ωB97X-D3(BJ) predicts that gaseous HfCl4(py) (name: tetrachloro(pyridine)hafnium) has a largest chlorine–hafnium–nitrogen bond angle of 178 °.